First-principles data

wurtzite GaN with 33.3% Sc on the cation sublattice, (0001) growth plane, -3% biaxial strain, one quasi-random Ga₃₂Sc₁₆N₄₈ simulation cell, free of domain walls
functional: PBEsol
remark: the same calculation in r2SCAN+rVV10 missed its lab check
effective thin-film piezoelectric coefficient d33,f (substrate-clamped, along the surface normal): 2.56 pm/V

Ba-doped polar orthorhombic HfO₂ (Pca2₁) with Ba on 3.12% of cation sites and charge-compensating vacancies on 1.56% of O sites, (001) layer strained biaxially by -2%, random alloy modelled by a single Hf₃₁BaO₆₃ SQS, no domain walls, long axis as 1 and polarization direction as 3, fluorite taken as the nonpolar reference
functional: r2SCAN+rVV10
remark: not checked against measurements
effective thin-film piezoelectric coefficient d33,f (substrate-clamped, along the surface normal): -2.19 pm/V